4H-silicon carbide (P63mc, hexagonal), magnesium–phosphorus complex (MgSi–PSi), 4H, q = +1, C1 defect symmetry by HSE06 at r2SCAN's lattice → shortest P–C bond length at the defect 1.742 Å